Calculated properties

Hf4S4Se3Te in P3m1, O substituting for S (site 1 of 4), 1 in 12 by rVV10 -> density of states within about 0.4 eV of the Fermi level 0.189 states/eV per atom
TaCo2Al in Fm-3m, Ir substituting for Co, 1 in 16 by DFT-r2SCAN -> density of states within about 0.4 eV of the Fermi level 0.202 states/eV per atom, spin polarisation near the Fermi level 98.53 %, net spin moment of the cell 16 μB, largest spin moment on one atom 1.254 μB
Ta$_{3}$Si$_{5}$C$_{8}$ in No. 6, point defect Va$_{\mathrm{Ta}}^{0}$ (site 2 of 3), 32-atom simulation cell by DFT-PBEsol -> density of states within about 0.4 eV of the Fermi level 0.218 states/eV per atom
Sc3Au2CuZn3 in P31m, neutral Au vacancy, 27-atom cell by BEEF-vdW -> density of states within about 0.4 eV of the Fermi level 0.706 states/eV per atom
PbSn2HgTe4 in P2/m, In substituting for Sn (site 2 of 2), 25% In by DFT-PBEsol -> density of states within about 0.4 eV of the Fermi level 0.390 states/eV per atom
Cr3Si-type V$_{3}$Pt, point defect Co$_{\mathrm{Pt}}$, 1/8 substitution by DFT-HSE06 -> density of states within about 0.4 eV of the Fermi level 0.795 states/eV per atom
Sc$_{10}$Ga$_{3}$Bi$_{3}$ in No. 189, point defect Sc$_{\mathrm{Bi}}^{0}$, 32-atom simulation cell by SOGGA -> density of states within about 0.4 eV of the Fermi level 0.969 states/eV per atom
Ti$_{8}$Sn in No. 139 by DFT (LDA) -> density of states within about 0.4 eV of the Fermi level 1.344 states/eV per atom
HfTaSe in P4/nmm, Mo substituting for Ta, 1 in 8 by MS-B86bl -> density of states within about 0.4 eV of the Fermi level 0.516 states/eV per atom
YbPdPb in No. 189, point defect Au$_{\mathrm{Pd}}$ (next to 3 Pb and 6 Yb), with 5.56% gold by DFT-r2SCAN (remark: doubtful: the average over energy may be far from the value at the Fermi level itself, and can even change the other way) -> density of states within about 0.4 eV of the Fermi level 4.327 states/eV per atom
SrPd$_{4}$Ag in No. 216, point defect Ca$_{\mathrm{Sr}}$, 1/4 substitution by DFT-PBEsol -> density of states within about 0.4 eV of the Fermi level 0.597 states/eV per atom
Ti$_{3}$Nb$_{2}$Al$_{2}$C$_{3}$ in No. 160, point defect Va$_{\mathrm{C}}^{0}$ (site 1 of 3), 40-atom simulation cell by r2SCAN+D3(BJ) -> density of states within about 0.4 eV of the Fermi level 0.381 states/eV per atom